First-principles data

Within HSE06, Vac_{Si} in zircon-type hafnium(IV) silicate (spin magnetic moments of 4 and 3 μB in charge states +2 and +1, respectively, metastable in charge state +1) (remark: the same atoms are lower as another defect; such barriers missed their lab check, and real ones can be far lower) is found to have a classical hole-capture energy barrier from the crossing of the configuration-coordinate curves, initial charge +1 of 0.08 eV and a Marcus barrier height for hole trapping at the defect with charge +1 of 0.08 eV.
the post-reactive complex for SiCl₄ + AlI₃ → SiCl₃I + AlClI₂ (ligand exchange, gas phase) (singlet spin state) was studied in PBE0-D3(BJ)//ωB97X-D3(BJ) (remark: not checked against measurements), where its 298 K enthalpy referenced to the isolated reactants equals -25.7 kJ mol⁻¹.